First-principles data

Crystal	Space group	Method	Result
C$_{28}$H$_{22}$Br$_{4}$O$_{4}$	P$\bar{1}$	r²SCAN+rVV10	atomic volume 10.2 Å^3/atom
C$_{13}$H$_{16}$N$_{2}$O$_{6}$S	P1	HSE06	calculated band gap E$_{g}$ 3.52 eV
Nb$_{6}$TaTi$_{8}$	R$\bar{3}$	r²SCAN	first-neighbor distance r(Nb–Nb) 2.77 Å; first-neighbor distance r(Ti–Ti) 2.78 Å; minimum titanium–tantalum bond distance d$_{min}$ 2.84 Å
Mg12RhIn3	P4/mmm	r²SCAN	avg. Bader vol. (Mg) 9.9 Å3; avg. Bader vol. (Rh) 57.6 Å3; avg. Bader vol. (In) 52.8 Å3
NbO$_{4}$Ti	Cmmm	HSE06	calculated energy gap for one spin direction 3.86 eV
C$_{13}$H$_{12}$Br$_{2}$N$_{4}$OPb	P$\bar{1}$	r²SCAN+rVV10	number of electrons in occupied 4p states per Br atom 5.5; normalized first moment of the occupied Br 4p projected density of states about the VBM -1.17 eV
GaVZn$_{2}$	P4/mmm	r²SCAN	elastic constant C$_{11}$ 203 GPa; elastic constant C$_{12}$ 74.7 GPa; elastic constant C$_{13}$ 61.2 GPa; elastic constant C$_{33}$ 203 GPa; elastic constant C$_{44}$ 91.0 GPa; elastic constant C$_{66}$ 94.6 GPa
C$_{18}$H$_{26}$N$_{2}$Se$_{2}$Sn	C2	r²SCAN+rVV10	number of electrons in occupied 2p states per N atom 3.6; normalized first moment of the occupied N 2p projected density of states about the VBM -4.44 eV; number of electrons in occupied 1s states per H atom 0.7; normalized first moment of the occupied H 1s projected density of states about the VBM -5.18 eV; number of electrons in occupied 5s states per Sn atom 1.3; normalized first moment of the occupied Sn 5s projected density of states about the VBM -6.11 eV
Au$_{5}$PdY$_{6}$	Cmmm	r²SCAN	interband contribution to ε$_{2}$ at 3 eV 6.0; interband contribution to ε$_{2}$ at 5 eV 8.3
Cs$_{2}$K$_{4}$Mg$_{2}$O$_{5}$	C2/m	r²SCAN	calculated band gap E$_{g}$ 2.53 eV
Ba$_{2}$O$_{12}$Pt$_{3}$Rh	R$\bar{3}$m	r²SCAN	net magnetization 0.28 μB/atom
As$_{4}$Ni$_{6}$Sc	P$\bar{6}$m2	r²SCAN	avg. Bader vol. (Sc) 11.0 Å3; avg. Bader vol. (Ni) 11.4 Å3; avg. Bader vol. (As) 16.7 Å3